Compound & Space group & Case & Functional & Result \\
\hline
BaZrN2 & R-3m & +0.8% biaxial strain in the (10-10) plane & DFT-LDA & mean Fermi velocity 3.039 10⁵ m/s \\
trigonal NiAg2 & #164 & - & PET-OMat-S (machine-learned potential) & volume 15 Å³ per atom \\
tetragonal Co4EuP3 & #123 & biaxial ε∥ = -2%, (001) plane & DFT (PBEsol) & strain normal to the (001) plane 2.718 % \\
tetragonal Rh4Co & #87 & in the unit cell of IrRh4 & r2SCAN meta-GGA & magnetic moment 0.8 μB per atom \\